DFT results

| Crystal | Space group | Case | Functional | Result |
|---|---|---|---|---|
| CuNiTe | F4̄3m | neutral missing tellurium atom, 24-atom cell | PBEsol+DMFT | largest lasting moment of a d shell in the paramagnet 0.093 μB; largest instantaneous moment of a d shell 0.934 μB |
| Ti₈C₅ | R3̄m | chlorine replacing carbon (site 2 of 3), 5% Cl | PBEsol+DMFT | largest lasting moment of a d shell in the paramagnet 0.099 μB; largest instantaneous moment of a d shell 1.579 μB |
| NbTi₂Sb | P4/mmm | - | PBEsol+DMFT | largest lasting moment of a d shell in the paramagnet 0.126 μB; largest instantaneous moment of a d shell 1.736 μB; mass enhancement of the quasiparticles 1.168 |
| GaMnTiC | P6̄m2 | silicon replacing carbon, 1 in 8 | PBEsol+DMFT | largest lasting moment of a d shell in the paramagnet 2.030 μB; largest instantaneous moment of a d shell 2.716 μB |
| Al₃CrLa₂ | P6₃/mmc | manganese replacing chromium, 1 in 6 | PBEsol+DMFT | largest lasting moment of a d shell in the paramagnet 4.066 μB; largest instantaneous moment of a d shell 4.201 μB |
| CoTe | P4/nmm | - | PBEsol+DMFT | largest lasting moment of a d shell in the paramagnet 0.238 μB; largest instantaneous moment of a d shell 1.445 μB |
| Ni₂Co₅Fe₇ | P4/mmm | - | PBEsol+DMFT | largest lasting moment of a d shell in the paramagnet 2.547 μB; largest instantaneous moment of a d shell 2.751 μB |
| wurtzite InN | - | manganese replacing indium, 12.5% Mn | PBEsol+DMFT | largest lasting moment of a d shell in the paramagnet 3.859 μB; largest instantaneous moment of a d shell 4.012 μB |
| Mg4Ta3MnN8 | R-3m | - | PBEsol+DMFT | largest lasting moment of a d shell in the paramagnet 4.564 μB; largest instantaneous moment of a d shell 4.613 μB |
| RhZrAs | F4̄3m | - | PBEsol+DMFT | largest lasting moment of a d shell in the paramagnet 0.009 μB; largest instantaneous moment of a d shell 1.192 μB |
| LuVNO | P4/mmm | - | PBEsol+DMFT | largest lasting moment of a d shell in the paramagnet 2.814 μB; largest instantaneous moment of a d shell 2.923 μB |
| InPd₄La₂Ge₃ | P4̄m2 | - | PBEsol+DMFT | largest lasting moment of a d shell in the paramagnet 0.018 μB; largest instantaneous moment of a d shell 0.770 μB |
| rhombohedral CuLaO₃ | - | - | PBEsol+DMFT | largest lasting moment of a d shell in the paramagnet 0.112 μB; largest instantaneous moment of a d shell 0.941 μB |
| MoW₄O₁₂ | I4/mmm | neutral missing tungsten atom, 34-atom cell | PBEsol+DMFT | largest lasting moment of a d shell in the paramagnet 1.853 μB; largest instantaneous moment of a d shell 2.193 μB |
| NiPd₂CoFe₄ | P4/mmm | neutral missing cobalt atom, 32-atom cell | PBEsol+DMFT | largest lasting moment of a d shell in the paramagnet 2.512 μB; largest instantaneous moment of a d shell 2.748 μB |
| Ir₅MnV₄ | P4/mmm | - | PBEsol+DMFT | largest lasting moment of a d shell in the paramagnet 1.831 μB; largest instantaneous moment of a d shell 2.655 μB |